Computed values

Ruddlesden-Popper form of Sr$_{3}$Ti$_{2}$O$_{7}$, (001) film clamped to the lattice of LaNiO3, space group Ccce, the ideal Ruddlesden-Popper cell's axes a ≤ b, single domain at 0 K and fixed strain by r2SCAN+rVV10 with PBEsol's Born charges and ε∞ (remark: this method missed its lab check) -> effective out-of-plane k value over ±1 MV/cm 35.2, induced OOP polarization at a bias field of 1 MV/cm 3.02 μC/cm2, energy-storage density W at 1 MV/cm normal to the film 1.51 J/cm³
Cu in Fm-3m, shear plane (111), shear direction [11-2], constant isotropic confining pressure 8 GPa, all other stresses relaxed, stress and strain zeroed after pressurization by RPBE -> true shear stress at a shear strain of 15.8% 2.26 GPa, true shear stress at a shear strain of 17.5% 2.15 GPa
wurtzite GaN in P6$_{3}$mc, P dopant on a N site paired with the N vacancy, charge +3, atom: P with 4 Ga at 2.17 to 2.25 Å, part of the defect by HSE06 ΔSCF on r2SCAN geometries (remark: such values missed their lab check, which had only other elements) -> P 2p binding energy minus that of phosphorus substituting for gallium in charge state +2 -4.77 eV
vacancy of Hf beside a vacancy of S in free-standing monolayer 1T-HfS2 by rev-vdW-DF2 (remark: such values missed their lab check) -> (+2/0) transition level above the valence band 0.01 eV, (+2/0) transition level below the conduction band 1.21 eV, vacuum-referenced (+2/0) charge transition level -6.51 eV, (0/-2) transition level above the valence band 1.02 eV, (0/-2) transition level below the conduction band 0.20 eV, vacuum-referenced (0/-2) charge transition level -5.50 eV
BaZrO$_{3}$ (perovskite), (001)-oriented film under -2% biaxial strain, space group I4/mcm, pseudocubic setting with a ≤ b by DFT-LDA (remark: the same calculation in PBEsol on the r2SCAN+rVV10 structure missed its lab check) -> a-axis high-frequency permittivity ε$_{∞}$ 4.93, ε^∞_bb 4.93, high-frequency dielectric constant along c 5.00
amorphous InGaZnO$_{4}$ with a low mass density of 5.24 g cm⁻³, O atom (neighbours Zn at 1.90 Å (which has 3 O), Ga at 1.96 Å (5 O), In at 2.23 Å (5 O), In at 2.49 Å (5 O); 3.26 Å from the defect) at an O vacancy (charge +2; the missing O was bonded to 1 Ga and 2 Zn; nearest metals Zn at 2.1 Å, Zn at 3.1 Å, Zn at 3.3 Å, Zn at 3.4 Å and In at 3.4 Å) by LAK ΔSCF on r2SCAN geometries (remark: not checked against measurements; a learned potential made the glass; includes a lasting rearrangement of the glass; without the cell's charged background, about 0.2 eV higher per unit of positive charge) -> ΔE$_{B}$(O 1s) with respect to the pristine-film O average 0.39 eV
zinc-blende GaAs, Be dopant on a Ga site, using elemental reference phases for the atomic chemical potentials by hybrid DFT (HSE06) (remark: not checked against measurements) -> defect formation energy E^f for a mid-gap Fermi level 0.35 eV, defect charge state q (E$_{F}$ at midgap) -1 e, formation energy in the -1 charge state with the Fermi level at the valence band maximum 1.03 eV
periodically repeated stack of (001)-oriented TiO$_{2}$ and ZrO$_{2}$ layers on a common anatase lattice, alternating layers 2 and 2 cation planes thick, no external stress, P21/m structure, ideal anatase setting with a ≤ b by PBEsol on r2SCAN+rVV10 geometries (remark: not checked against measurements) -> ⟨Z*$_{aa}$⟩ of Zr 5.31 e, average Z*$_{bb}$(Zr) 5.32 e, mean zirconium Born dynamical charge along c 5.48 e, ⟨Z*$_{aa}$⟩ of Ti 6.20 e, average Z*$_{bb}$(Ti) 5.69 e, mean titanium Born dynamical charge along c 5.02 e
transition state of the gas-phase oxygen transfer Ru(C2H5)Cp(CO) + N2O → RuO(C2H5)Cp(CO) + N2, step 1 of 2 on the triplet surface by ωB97X-D3(BJ) -> length of the N–O bond that is cleaved in the reaction 1.24 Å, Mayer bond order of the N–O bond broken in the reaction 1.34, Ru–O separation for the bond created by the reaction 2.27 Å, Ru-O Mayer bond order (bond formed by the reaction) 0.27
supported W_5 on the bare CoSi$_{2}$(111) surface terminated by the Si-Co-Si trilayer, lowest-energy isomer identified, without surface reaction by r2SCAN+rVV10 (remark: this method missed its lab check; rests on an intact structure that is metastable against reacting with the surface) -> cluster binding energy per atom vs. separated adatoms on the surface (positive = bound) -0.84 eV, adatom detachment energy (one atom, final state an isolated adatom) -1.28 eV, E/atom above the bulk metal 1.46 eV, E$_{b}$/n relative to isolated gas-phase atoms (positive = bound) 6.89 eV, reaction energy for dissociation into adsorbed fragments of 3 and 2 atoms 0.96 eV
4H-SiC, Cl dopant on a C site paired with the O interstitial, charge-state-specific ground-state geometry by hybrid DFT (HSE06) (remark: not checked against measurements) -> trace of the relaxation volume tensor for q = +3, E$_{F}$ at the VBM 20.2 Å3, defect relaxation volume in charge state +3 at E$_{F}$ = E$_{CBM}$ 21.2 Å3, biaxial strain coefficient of the formation energy ((001) plane, tensile strain positive) in charge state +3, Fermi energy at the valence-band maximum -724 meV/%, strain derivative of the defect formation energy for uniaxial stress along [100] (tensile strain positive), charge state +3, E$_{F}$ at the VBM, minimum over defect orientations -345 meV/%, upper limit over orientations of the formation energy vs. tensile strain slope, uniaxial stress along [100], charge +3, Fermi energy at the valence band edge -183 meV/%
anatase TiO2 in I41/amd, F on O's site next to a vacancy of Ti, charge -3, atom: F with 2 Ti at 1.96 to 1.97 Å, part of the defect by r2SCAN ΔSCF (remark: such values missed their lab check, which had only other elements) -> F 1s binding energy minus that of fluorine substituting for oxygen in charge state +1 -0.94 eV, initial-state contribution to the F 1s core-level shift relative to substitutional F on the O site in charge state +1 -0.93 eV, final-state contribution to the F 1s core-level shift relative to F on the O site in charge state +1 -0.01 eV